Simulation summary

According to r²SCAN with semicore states, an O atom (bonded to 1 In and 2 Ga at 1.86 to 2.34 Å) in InGaZnO4 (amorphous, quench rate = 270 K/ps) (defect-free, quenched sample 5) (remark: such values missed their lab check; a learned potential made the glass) has a quadrupole coupling C_Q of ¹⁷O of 4.63 MHz.
At the r²SCAN+rVV10 level, the reaction Hf(NMe2)4 → C8H23HfN4* + H* (by C-H scission; Hf(NMe2)4 = tetrakis(dimethylamido)hafnium) at a full inhibitor layer of acetic acid (bound by AcOH → C2H3O2* + ½ H2; 7.6 per nm²), less one molecule per cell, on clean Ru(0001) surface (1.57 nm² cell) (remark: not checked against measurements; a product has no bond to the surface, and might desorb) shows a reaction energy (from the separated reactants to the adsorbed products) of 0.15 eV.
At the HSE06 level, an Al atom (bonded to 5 O at 1.81 to 2.21 Å; 1.4 Å into the amorphous Al2O3 from the interface) in a stack of Al2O3 on indium-terminated (001) InAs (remark: one small model of the interface) shows an intrinsic-atomic-orbital (IAO) charge of Al (ground state) of 1.32 e.
According to scalar-relativistic LDA, an isolated pair of neutral Zr and In atoms (lowest electronic state found, relative to the separate atoms) (remark: not checked against measurements) has an interaction energy (2.2 Å apart) of -0.364 eV, an interaction energy (2.4 Å apart) of -1.719 eV and an interaction energy (2.6 Å apart) of -2.262 eV.
At the HSE06 level, nitrogen vacancy near the Si3N4/Si(001) interface (0.1 Å into the Si from interface 1, at a site bonded to 3 Si) (remark: one site in one model) shows a net spin moment (charge state 0) of 1 μB, a shortest distance across the vacancy, Si-Si (charge state 0) of 2.81 Å and a largest Hirshfeld spin of one atom, on Si (charge state 0) of 0.43 μB.
According to r²SCAN with half a core hole, an O atom (neighbours In at 2.15 Å (which has 5 O), In at 2.21 Å (6 O), In at 2.26 Å (6 O), In at 2.45 Å (5 O)) in a-InZnO (In:Zn = 1:1) (defect-free, quenched sample 2, 1 eV broadening, energy scale calibrated to ZnO's measured peak) (remark: such values missed their lab check; a learned potential made the glass) has an onset of the O K-edge absorption (where the cross-section reaches 0.25 Mb) of 530.95 eV, a centroid of the O K-edge absorption (over 528 to 548 eV) of 537.88 eV, a peak energy of the O K-edge absorption (1st of 2 peaks) of 533.1 eV and a peak energy of the O K-edge absorption (2nd of 2 peaks) of 537.5 eV.
According to PBEsol ΔSCF on r²SCAN+rVV10 geometries, a surface Ti atom (bonded to 8 Si, and to N of the adsorbate; level with the adsorbate-free surface's top heavy atom) beside intact adsorbed NF3 on bare C54-TiSi2(001) (coverage 0.64 per nm²) (remark: its lab check passed, but had no case like this; the thin slab distorts; the surface is metastable, as it has a lower form; its calibration, in a metal, may not carry over; at best metastable, as a reacted form is lower) has a core-level Ti 2p3/2 binding energy (from the Fermi level, calibrated to one measured line) of 453.75 eV.
At the r²SCAN molecular dynamics level, one impact of a neutral 25 eV Ar atom on rearranged form of amorphous Si3N4 with NH2 and NH (incident along the normal, on a line that passes 1.12 Å from N 4.2 Å below the top and 0.41 Å from Si 5.2 Å below the top, slab at 0 K, depths below the host's highest atom, negative above it) (remark: the total energy wasn't well conserved; one trajectory, not a mean; a learned potential made the glass) shows a kinetic energy of the slab (at 37.5 fs) of 1.05 eV, a kinetic energy of the slab (at 41.9 fs) of 3.44 eV, a kinetic energy of the slab (at 71.9 fs) of 7.75 eV, a kinetic energy of the slab (at 127.4 fs) of 9.30 eV, a kinetic energy of the slab (at 184.4 fs) of 6.10 eV and a kinetic energy of the slab (at 233.9 fs) of 6.69 eV.
At the r2SCAN level, the 13 O atoms (those within 4 Å of the defect) at an O vacancy holding one H (charge -1; as H on metal; the missing O was bonded to 2 Ga and 1 Zn; nearest metals Zn at 1.6 Å, Ga at 1.8 Å, Zn at 3.0 Å, Ga at 3.2 Å and Zn at 3.3 Å) in a-GaZnO (Ga:Zn = 1:2) (remark: not checked against measurements; a learned potential made the glass; metals trap two of the electrons, and in HSE06 such forms are almost never as stable as charge +1; without the cell's charged background, about 0.2 eV higher per unit of positive charge) shows a mean initial-state O 1s binding-energy shift (relative to the same atoms without the defect) of -0.17 eV.
According to HSE06 (relaxed in HSE06), nitrogen incorporated in place of oxygen in an amorphous oxide of In, Ga and Zn in the atomic ratio 4:2:3 (at an O site originally bonded to Ga at 1.89 Å, Ga at 1.92 Å, In at 2.29 Å, In at 2.30 Å) (remark: a learned potential made the glass; not checked against measurements, and a related check on crystals missed; the RPA puts such levels lower in energy; one site in one model) has a transition level below conduction band (+1/-1) of 0.74 eV.
At the r2SCAN level, interstitial Ga diffusion in orthorhombic Si2N2O [Cmc2_1] (path: the lowest for long-range travel along one line, charge +1) (remark: not checked against measurements) shows a migration barrier of 0.58 eV, a migration volume (positive if pressure raises the barrier) of 1.7 Å³, a slope of the migration barrier with tensile biaxial strain in the (001) plane of -34 meV/% and a slope of the migration barrier with tensile strain under uniaxial stress along [100] of 16 meV/%.
At the PBEsol level, the band of the O-H stretch of hydrogen-bonded OH bonded to Hf and Si (one mode per cell) at the reacting site after the step O-H* + HfCl4 → O-HfCl3* + HCl on OH-terminated amorphous SiO2 (4.1 OH nm⁻²) (1.5 nm² cell) (remark: one small patch, and a learned potential made the glass; the product may have lower forms) shows a mean length of the stretching bonds of 0.996 Å.
According to scalar-relativistic r²SCAN, an isolated pair of neutral Cl and V atoms (lowest electronic state found) has a highest occupied orbital energy (1.1 Å apart) of -4.43 eV, a highest occupied orbital energy (1.2 Å apart) of -3.94 eV, a highest occupied orbital energy (1.3 Å apart) of -3.69 eV, a highest occupied orbital energy (1.4 Å apart) of -3.71 eV, a highest occupied orbital energy (1.5 Å apart) of -3.27 eV and a highest occupied orbital energy (1.6 Å apart) of -3.42 eV.
At the HISS level, Ir on Al's site in α-Al2O3 [R-3c] (net spin 2 μB at charge +2 and 1 μB at charge +1) (remark: such barriers missed their lab check, and real ones can be far lower) shows a Marcus capture barrier (hole capture at charge +1) of 0.03 eV.
According to LAK on r²SCAN geometries, an O atom (bonded to 3 In; 2.95 Å from the defect) at an O vacancy (charge +2; the missing O was bonded to 2 In and 1 Ga; nearest metals In at 2.1 Å, Ga at 2.4 Å, In at 2.8 Å, In at 3.1 Å and In at 3.5 Å) in a-InGaO (In:Ga = 3:1) (remark: such values missed their lab check; a learned potential made the glass; includes a lasting rearrangement of the glass) has a quadrupole coupling C_Q of ¹⁷O of 5.83 MHz.
According to G0W0 from r²SCAN + r²SCAN relaxation energies, an Au substitutional on Ti in anatase (TiO2) (remark: spin-orbit coupling matters here, and is left out; less sure for a partly filled d or f shell; the host's gap is unsure; not converged with the cell's size; not checked against measurements) has a transition level above valence band (-1/-3) of 2.45 eV.